{"formula": "LiCa2ReO6", "sg": "C2/m", "case": "neutral Li vacancy, 40-atom cell", "xc": "DFT-LDA", "remark": "doubtful: the moment doesn't fit the electron count, so bands are partly filled on this k-mesh", "net spin magnetic moment per cell [μ_B]": 0.843, "largest single-site spin moment (m_max) [μ_B]": 0.058}
{"formula": "SiGeS₂", "sg": "#8", "xc": "HISS", "calculated band gap [eV]": 1.00}
{"formula": "In3GaSe4", "sg": "R3m", "case": "neutral Ga vacancy, 32-atom cell", "xc": "HSE06+D3(BJ)", "remark": "doubtful", "net spin magnetic moment per cell [μ_B]": 0.500, "largest single-site spin moment (m_max) [μ_B]": 0.061}
{"formula": "YSbS₃(0 1 0) surface", "sg": "#11", "case": "12.2-Å-thick slab", "xc": "HSE06 hybrid DFT", "E_vac − E_CBM [eV]": 3.21}
{"formula": "Sn4Ge3Si9", "sg": "Pm", "case": "neutral Ge vacancy (next to 2 Ge, 1 Si and 1 Sn), 32-atom cell", "xc": "OFR2", "calculated energy separation between the highest filled and lowest empty states [eV]": 0.000}
{"formula": "CrRh₃", "case": "(100) surface slab, about 8 Å thick, with platinum in place of the outermost chromium", "xc": "GGA-PBEsol", "electron work function [eV]": 5.27}
{"formula": "Tl₂CO₃(0 0 1) surface", "sg": "#12", "case": "19.2-Å-thick slab", "xc": "r2SCAN+rVV10", "calculated band gap [eV]": 3.03}
{"formula": "Mn₄SnSb₃", "sg": "#187", "case": "neutral vacant Sb site (Vac(Sb)) (site 1 of 2), cell size N_atoms = 32", "xc": "r2SCAN meta-GGA", "DOS within ~0.4 eV of E_F [states/eV per atom]": 0.447, "spin polarisation near the Fermi level [%]": -5.41, "net spin magnetic moment per cell [μ_B]": 59.61, "largest single-site spin moment (m_max) [μ_B]": 4.090}
{"formula": "In₅N₂PAs₂", "sg": "#8", "case": "substitutional Sb on the As site (Sb(As)), 1 of 6 replaced", "xc": "HSE06 hybrid DFT", "energy of substitution [eV]": 0.83}
{"formula": "BaPtPdIn₂(1 0 0) surface", "sg": "#129", "case": "9.5-Å-thick slab", "xc": "MS0", "remark": "doubtful: the cells may differ in a second way, such as a distortion that only some of them made, so their differences needn't come from the stated change", "DOS within ~0.2 eV of E_F [states/eV per atom]": 0.517}
{"formula": "Ni₅AgIn₉", "sg": "#157", "case": "substitutional Cd on the In site (Cd(In)) (next to 1 Ag, 6 In and 4 Ni), dopant: Cd, 5.56%", "xc": "WC", "DOS within ~0.4 eV of E_F [states/eV per atom]": 0.335}
{"formula": "Nb₂W₂Mo", "sg": "#42", "xc": "PET-OMAD-S (machine-learned potential)", "formation energy [eV per atom]": -0.02}
{"formula": "Cs2RbAsF6", "sg": "Fm-3m", "case": "(110) surface, 6.6 Å film", "xc": "r2SCAN+rVV10", "E_vac − E_CBM [eV]": 0.67}
{"formula": "SrRhZnIn", "sg": "R3m", "xc": "GGA-PBEsol", "C13 [GPa]": 37.75, "C33 [GPa]": 64.47, "C44 [GPa]": 19.74, "Poisson's ratio (Hill)": 0.338, "speed of sound (longitudinal, polycrystalline) [km/s]": 3.590, "speed of sound (shear waves, polycrystal) [km/s]": 1.776}
{"formula": "TlPS₃(1 1 0) surface", "sg": "#71", "case": "5.1-Å-thick slab", "xc": "HISS", "E_vac − E_CBM [eV]": 3.20}
{"formula": "CaBiS2Br", "sg": "C2/m", "case": "(010) surface, 4.0 Å film", "xc": "HSE06 hybrid DFT", "IP [eV]": 6.84}
{"formula": "Ga₈TeSe₄S₃", "sg": "#156", "case": "substitutional Pb on the Ga site (Pb(Ga)) (site 1 of 8), 1 of 24 replaced", "xc": "rVV10", "energy of substitution [eV]": 1.33}
{"formula": "Zr₁₀NiSnSb₄", "sg": "#5", "xc": "r2SCAN meta-GGA", "DOS within ~0.4 eV of E_F [states/eV per atom]": 0.799}
{"formula": "Y6Co2Zn", "sg": "Immm", "xc": "HSE12", "DOS within ~0.4 eV of E_F [states/eV per atom]": 0.653}
{"formula": "LaBiTe", "sg": "Pnma", "xc": "MS1", "calculated band gap [eV]": 0.30}
{"formula": "Sr₂PdIn₂(0 0 1) surface", "sg": "#12", "case": "11.0-Å-thick slab", "xc": "HSE06 hybrid DFT", "remark": "doubtful", "DOS within ~0.2 eV of E_F [states/eV per atom]": 0.563}
{"formula": "NaCl-type GaTe(1 1 0) surface", "case": "6.1-Å-thick slab", "xc": "HSE06 hybrid DFT", "remark": "doubtful: it includes the strain energy of another functional's geometry", "surface energy σ [J/m²]": 0.43}
{"formula": "Ir2RhAl3", "sg": "P4/mmm", "case": "neutral Al-on-Ir antisite, 24-atom cell, from the pure elements", "xc": "r2SCAN meta-GGA", "formation energy E_f [eV]": 2.58}
{"formula": "LiO(112̄0) surface", "sg": "#187", "case": "4.7-Å-thick slab", "xc": "GGA-PBEsol", "E_vac − E_CBM [eV]": 2.67}